{"formula": "V8Ge", "sg": "I4/mmm", "xc": "SevenNet-0 (machine-learned potential)", "second-order elastic constant C44 [GPa]": 20.75, "Poisson's ratio (Hill)": 0.416}